Calculated properties

Task: estimate the PET-MAD-S 1.6 (machine-learned potential) result for Sn2CuPd (Pmma).
Answer: enthalpy of formation -0.21 eV per atom

Task: estimate the PBE result for ordered W0.5Mo0.5Co3 (P-6m2).
Answer: enthalpy of formation -0.08 eV per atom

Task: estimate the PBE result for rock salt chromium mononitride (remark: not the ground state; doubtful: it includes the strain energy of another functional's geometry).
Answer: enthalpy of formation -0.31 eV per atom
Experimentally, CrN (Fm-3m) has a formation enthalpy of -28.2 kcal/mol (rock salt (B1), 298 K).

Q: What does LDA give for SnAlNi2Cu3Ag (Pmm2) (m/n superlattice, m = 1, n = 1) (remark: doubtful: it includes the strain energy of another functional's geometry)?
A: The enthalpy of formation is -0.10 eV per atom.

Q: What does MACE-MPA-0 (machine-learned potential) give for La2Br3Cl3 (P-3) (2 + 2 superlattice)?
A: The enthalpy of formation is -2.38 eV per atom.

Task: estimate the SevenNet-l3i5 (machine-learned potential) result for Sn2Pb2Se2TeS (P4/mmm) (m/n superlattice, m = 3, n = 3).
Answer: enthalpy of formation -0.42 eV per atom

Task: estimate the PBE result for SnCoCu2 (Cmcm).
Answer: enthalpy of formation 0.07 eV per atom

Task: estimate the PBE result for YScIn2Al2N6 (P3m1) (1 + 1 superlattice) (remark: doubtful: it includes the strain energy of another functional's geometry).
Answer: enthalpy of formation -0.75 eV per atom

Task: estimate the PBEsol result for Zn2Al2Ni3Mn (P4/mmm) (m/n superlattice, m = 4, n = 4).
Answer: enthalpy of formation -0.37 eV per atom

Task: estimate the PBEsol result for ordered Mg0.5Cd0.5Te (P-4m2).
Answer: enthalpy of formation -0.60 eV per atom

Q: What does LDA give for ZnCdSSe (P3m1) (remark: doubtful: it includes the strain energy of another functional's geometry)?
A: The enthalpy of formation is -0.67 eV per atom.

Task: estimate the PBEsol result for AlYO3 (R-3c).
Answer: enthalpy of formation -3.41 eV per atom
In the lab, AlYO3 (perovskite, Pnma) shows a formation enthalpy of -1813.4 kJ/mol (298 K).

Q: What does WC give for Al10WNb (P312) (m/n superlattice, m = 1, n = 1) (remark: doubtful: it includes the strain energy of another functional's geometry)?
A: The enthalpy of formation is -0.19 eV per atom.

Task: estimate the PET-OMAD-S (machine-learned potential) result for Zr2PdPtSi4 (Pm) (1 + 1 superlattice).
Answer: enthalpy of formation -0.77 eV per atom

Task: estimate the PBE result for Ni2Pd2Co (R3m) (remark: doubtful: it includes the strain energy of another functional's geometry).
Answer: enthalpy of formation 0.09 eV per atom

Q: What does PET-OMat-S (machine-learned potential) give for IrGaRe6 (P4/nmm) (m/n superlattice, m = 2, n = 2)?
A: The enthalpy of formation is 0.07 eV per atom.